r2SCAN meta-GGA predicts that MnBeSi (space group Cmcm) (no spin) has a formation energy of -0.07 eV per atom.
HSE06 hybrid DFT predicts that La3AcAl4O12 (space group R-3c) has a formation energy of -3.43 eV per atom.
r2SCAN+U gives delafossite CuFeO2 a formation energy of -1.27 eV per atom. Measurements on CuFeO2 (R-3m) find a formation enthalpy of -512.9 kJ/mol (298 K).
r2SCAN meta-GGA gives GaHfO3 (space group P21/c) (no spin) a formation energy of -2.96 eV per atom.